Q: What does r2SCAN molecular dynamics give for the recoil ejection of H2O from the surface of initially bare amorphous InGaZnO₄ surface modified by 7.7 added HF per nm² (single 1.765 eV recoil event, entire H₂O fragment knocked perpendicularly away from the surface, initially held by 1 O–Zn bond with its O atom 0.65 Å lower than the highest atom, lateral cell area 1.16 nm², 0 K) (remark: may be off, as the trajectory didn't conserve energy well; a learned potential made the glass)?
A: The normal kinetic energy of H₂O at 133.3 fs is 0.36 eV and the normal kinetic energy of H₂O at 158.8 fs is 0.33 eV.